- the reaction (CH3)2NNH2* → N(CH3)2* + NH2* on Ru(0001) precovered with 2.5 acac per nm², 1.59 nm² cell, acac: acetylacetonate: harmonic transition-state theory on RPBE//rev-vdW-DF2 (remark: any barrier to entering the layer is left out; may be too fast, as any rise to the separated fragments isn't counted) log10 of the reaction probability per collision from the gas (300 °C, if the layer doesn't block it) -10.1
- surface reaction CH3CH2OH_ads → CH3CH2O_ads + H_ads on Mo(110) with 10.7 × 10¹⁴ cm⁻² of preadsorbed CO, A = 1.12 nm²: harmonic transition-state theory on RPBE//rev-vdW-DF2 (remark: any barrier to entering the layer is left out) log10 of the reaction probability per collision from the gas (300 °C, if the layer doesn't block it) -18.8